When Zn₆CuMn (Fm-3m) is calculated with WC (remark: not the ground state), the density of states within about 0.2 eV of the Fermi energy is 0.426 states/eV per atom, the spin polarization near the Fermi level is -5.37 % and the maximum site-projected spin moment is 2.478 μB.
We ran PBEsol+U on SnMg (Pm-3m) and found that its density of states within about 0.2 eV of the Fermi energy is 0.479 states/eV per atom.
When C₆H₄F₄Cl₂N₂ (P-1) is calculated with HSE06+D3 (remark: doubtful), the hole effective mass m_h* harmonically averaged over directions is 2.403 m_0.
When IrCrTe (Cmcm) (at a pressure of 4 GPa) is calculated with r²SCAN+D3(BJ), the density of states within about 0.2 eV of the Fermi energy is 0.370 states/eV per atom.
We ran MACE-MPA-0 (machine-learned potential) on Bi₃CuO₆ (P2/m) (remark: without LO-TO splitting) and found that its highest phonon wavenumber at q = 0 (without LO–TO splitting) is 525 cm-1.
We ran rMS-RPBEl on GaNi₇ (I4/mmm) (keeping the Fe₇Ga lattice) and found that its density of states within about 0.2 eV of the Fermi energy is 0.880 states/eV per atom, its spin polarization near the Fermi level is -53.26 % and its maximum site-projected spin moment is 0.679 μB.
When Ag₃Au₂ (P2/m) is calculated with MS-PBEl (remark: doubtful: the k-mesh, or the interpolation on it, may be too coarse), the density of states within about 0.2 eV of the Fermi energy is 0.247 states/eV per atom.
When Ir₃Te₂ (R32) is calculated with r²SCAN, the formation enthalpy is 0.15 eV/atom.
When Cd4SnSe5 (R-3m) is calculated with MACE-MPA-0 (machine-learned potential), the formation enthalpy is -0.48 eV/atom.
We ran GGA-PBEsol on KPF₆ (R-3) (shear strain of +1.8% between the [0001] and [11-20] directions) and found that its calculated E_g is 7.27 eV.
We ran GGA-PBEsol on Ga₄BP₅ (I-4m2) and found that its hole effective mass m_h* harmonically averaged over directions is 0.228 m_0, its G_VRH is 60.78 GPa, its VRH-averaged elastic modulus E is 150.5 GPa, its c11 is 182.6 GPa and its c12 is 35.32 GPa.
We ran GGA-PBEsol on GdAu2Pb (Fm-3m) and found that its c12 is 86.82 GPa, its c44 is 39.93 GPa, its maximum site-projected spin moment is 6.940 μB and its ν (Hill average) is 0.396.